First-principles data

An O atom (neighbours Ga at 1.83 Å (which has 4 O), Ga at 1.87 Å (4 O), In at 2.00 Å (5 O)) in amorphous In-Ga-Zn-O (In:Ga:Zn = 2:3:1) (defect-free, quenched sample 4, 1 eV broadening, energy scale calibrated to ZnO's measured peak) was studied in r2SCAN with a full core hole (remark: such values missed their lab check; a learned potential made the glass), where its onset of the O K-edge absorption (where the cross-section reaches 0.25 Mb) equals 532.67 eV, its centroid of the O K-edge absorption (over 528 to 548 eV) equals 538.92 eV, its peak energy of the O K-edge absorption (1st of 4 peaks) equals 535.2 eV, its peak energy of the O K-edge absorption (2nd of 4 peaks) equals 536.5 eV, its peak energy of the O K-edge absorption (3rd of 4 peaks) equals 540.4 eV and its peak energy of the O K-edge absorption (4th of 4 peaks) equals 543.3 eV.

Within r2SCAN with half a core hole, an O atom (neighbours Zn at 1.94 Å (which has 4 O), In at 2.10 Å (6 O), In at 2.13 Å (6 O), In at 2.32 Å (6 O)) in amorphous In-Ga-Zn oxide (In:Ga:Zn = 2:1:3) (defect-free, quenched sample 1, 1 eV broadening, energy scale calibrated to ZnO's measured peak) (remark: such values missed their lab check; a learned potential made the glass) is found to have an onset of the O K-edge absorption (where the cross-section reaches 0.25 Mb) of 531.79 eV, a centroid of the O K-edge absorption (over 528 to 548 eV) of 538.68 eV, a peak energy of the O K-edge absorption (1st of 2 peaks) of 533.6 eV and a peak energy of the O K-edge absorption (2nd of 2 peaks) of 539.3 eV.

Within LAK with a full core hole on r2SCAN geometries, an O atom (neighbours Ga at 1.84 Å (which has 4 O), Ga at 2.17 Å (5 O), In at 2.19 Å (7 O), In at 2.34 Å (5 O)) in indium gallium oxide (amorphous, 1 In per 2 Ga) (defect-free, quenched sample 4, rearranged to a lower form, 1 eV broadening, energy scale calibrated to ZnO's measured peak) (remark: such values missed their lab check; a learned potential made the glass) is found to have an onset of the O K-edge absorption (where the cross-section reaches 0.25 Mb) of 532.23 eV, a centroid of the O K-edge absorption (over 528 to 548 eV) of 538.43 eV, a peak energy of the O K-edge absorption (1st of 2 peaks) of 534.0 eV and a peak energy of the O K-edge absorption (2nd of 2 peaks) of 538.1 eV.

An O atom (neighbours Ga at 1.88 Å (which has 4 O), Zn at 1.94 Å (4 O), In at 2.13 Å (5 O), In at 2.39 Å (6 O)) in amorphous In-Ga-Zn oxide (In:Ga:Zn = 3:1:2) (defect-free, quenched sample 5, 1 eV broadening, energy scale calibrated to ZnO's measured peak) was studied in LAK with a full core hole on r2SCAN geometries (remark: such values missed their lab check; a learned potential made the glass), where its onset of the O K-edge absorption (where the cross-section reaches 0.25 Mb) equals 532.29 eV, its centroid of the O K-edge absorption (over 528 to 548 eV) equals 538.76 eV, its peak energy of the O K-edge absorption (1st of 2 peaks) equals 534.6 eV and its peak energy of the O K-edge absorption (2nd of 2 peaks) equals 537.9 eV.

An O atom (neighbours Ga at 1.83 Å (which has 4 O), Zn at 1.88 Å (3 O), Zn at 1.95 Å (4 O)) in gallium zinc oxide (amorphous, 1 Ga per 1 Zn) (defect-free, quenched sample 3, 1 eV broadening, energy scale calibrated to ZnO's measured peak) was studied in r2SCAN with a full core hole (remark: such values missed their lab check; a learned potential made the glass), where its onset of the O K-edge absorption (where the cross-section reaches 0.25 Mb) equals 532.22 eV, its centroid of the O K-edge absorption (over 528 to 548 eV) equals 538.76 eV, its peak energy of the O K-edge absorption (1st of 3 peaks) equals 533.7 eV, its peak energy of the O K-edge absorption (2nd of 3 peaks) equals 535.7 eV and its peak energy of the O K-edge absorption (3rd of 3 peaks) equals 543.7 eV.

An O atom (of a hydroxyl; neighbours In at 2.18 Å (which has 5 O), In at 2.22 Å (6 O), In at 2.55 Å (6 O); H at 0.971 Å; 0.97 Å from the defect) at interstitial H (charge +1; as a hydroxyl; nearest metals In at 2.6 Å, In at 2.7 Å, In at 2.7 Å, Zn at 2.9 Å and Ga at 2.9 Å) in amorphous In-Ga-Zn-O (In:Ga:Zn = 5:1:6) (1 eV broadening, energy scale calibrated to ZnO's measured peak) was studied in LAK with a full core hole on r2SCAN geometries (remark: such values missed their lab check; a learned potential made the glass; includes a lasting rearrangement of the glass), where its onset of the O K-edge absorption (where the cross-section reaches 0.25 Mb) equals 533.29 eV, its centroid of the O K-edge absorption (over 528 to 548 eV) equals 539.02 eV, its peak energy of the O K-edge absorption (1st of 3 peaks) equals 535.3 eV, its peak energy of the O K-edge absorption (2nd of 3 peaks) equals 538.8 eV and its peak energy of the O K-edge absorption (3rd of 3 peaks) equals 541.5 eV.

Within r2SCAN with half a core hole, an O atom (neighbours Ga at 1.93 Å (which has 4 O), Zn at 2.09 Å (5 O), In at 2.15 Å (5 O), In at 2.18 Å (6 O)) in amorphous In-Ga-Zn-O (In:Ga:Zn = 5:1:3) (defect-free, quenched sample 2, 1 eV broadening, energy scale calibrated to ZnO's measured peak) (remark: such values missed their lab check; a learned potential made the glass) is found to have an onset of the O K-edge absorption (where the cross-section reaches 0.25 Mb) of 532.08 eV, a centroid of the O K-edge absorption (over 528 to 548 eV) of 538.60 eV, a peak energy of the O K-edge absorption (1st of 2 peaks) of 536.7 eV and a peak energy of the O K-edge absorption (2nd of 2 peaks) of 539.5 eV.

Within r2SCAN with half a core hole, an O atom (neighbours Ga at 1.86 Å (which has 4 O), In at 2.03 Å (4 O), Zn at 2.07 Å (4 O); 2.88 Å from the defect) at an O vacancy (charge +2; the missing O was bonded to 4 In; nearest metals In at 2.2 Å, In at 2.5 Å, In at 2.6 Å, In at 2.7 Å and In at 3.1 Å) in amorphous In-Ga-Zn-O (In:Ga:Zn = 3:1:1) (1 eV broadening, energy scale calibrated to ZnO's measured peak) (remark: such values missed their lab check; a learned potential made the glass) is found to have an onset of the O K-edge absorption (where the cross-section reaches 0.25 Mb) of 530.58 eV, a centroid of the O K-edge absorption (over 528 to 548 eV) of 538.50 eV, a peak energy of the O K-edge absorption (1st of 3 peaks) of 535.7 eV, a peak energy of the O K-edge absorption (2nd of 3 peaks) of 538.3 eV and a peak energy of the O K-edge absorption (3rd of 3 peaks) of 541.6 eV.

The mean spectrum of 8 random O atoms in amorphous InGaZnO4 (cooled at 270 K/ps) (defect-free, quenched sample 8, 1 eV broadening, energy scale calibrated to ZnO's measured peak) was studied in r2SCAN with a full core hole (remark: such values missed their lab check; a learned potential made the glass), where its onset of the O K-edge absorption (where the cross-section reaches 0.25 Mb) equals 531.78 eV, its centroid of the O K-edge absorption (over 528 to 548 eV) equals 538.34 eV, its peak energy of the O K-edge absorption (1st of 2 peaks) equals 533.6 eV and its peak energy of the O K-edge absorption (2nd of 2 peaks) equals 537.9 eV.

An O atom (neighbours Ga at 1.83 Å (which has 4 O), Zn at 1.90 Å (4 O), In at 2.13 Å (5 O)) in amorphous In-Ga-Zn-O (In:Ga:Zn = 1:2:1) (defect-free, quenched sample 6, 1 eV broadening, energy scale calibrated to ZnO's measured peak) was studied in LAK with a full core hole on r2SCAN geometries (remark: such values missed their lab check; a learned potential made the glass), where its onset of the O K-edge absorption (where the cross-section reaches 0.25 Mb) equals 531.92 eV, its centroid of the O K-edge absorption (over 528 to 548 eV) equals 538.63 eV and its peak energy of the O K-edge absorption (the only peak) equals 537.2 eV.

Within r2SCAN with a full core hole, an O atom (neighbours In at 2.08 Å (which has 5 O), In at 2.18 Å (5 O), In at 2.24 Å (6 O), In at 2.53 Å (6 O); 1.98 Å from the defect) at an O vacancy (charge +2; the missing O was bonded to 3 In; nearest metals In at 2.0 Å, In at 2.0 Å, In at 2.2 Å, In at 3.4 Å and In at 3.4 Å) in indium zinc oxide (amorphous, 2 In per 1 Zn) (1 eV broadening, energy scale calibrated to ZnO's measured peak) (remark: such values missed their lab check; a learned potential made the glass) is found to have an onset of the O K-edge absorption (where the cross-section reaches 0.25 Mb) of 531.26 eV, a centroid of the O K-edge absorption (over 528 to 548 eV) of 537.98 eV, a peak energy of the O K-edge absorption (1st of 4 peaks) of 532.9 eV, a peak energy of the O K-edge absorption (2nd of 4 peaks) of 536.2 eV, a peak energy of the O K-edge absorption (3rd of 4 peaks) of 540.7 eV and a peak energy of the O K-edge absorption (4th of 4 peaks) of 545.7 eV.

Within r2SCAN with half a core hole, an O atom (neighbours Ga at 1.85 Å (which has 4 O), In at 2.15 Å (5 O), In at 2.28 Å (6 O)) in amorphous In-Ga-Zn oxide (In:Ga:Zn = 3:2:1) (defect-free, quenched sample 6, 1 eV broadening, energy scale calibrated to ZnO's measured peak) (remark: such values missed their lab check; a learned potential made the glass) is found to have an onset of the O K-edge absorption (where the cross-section reaches 0.25 Mb) of 531.53 eV, a centroid of the O K-edge absorption (over 528 to 548 eV) of 538.37 eV, a peak energy of the O K-edge absorption (1st of 2 peaks) of 533.3 eV and a peak energy of the O K-edge absorption (2nd of 2 peaks) of 537.2 eV.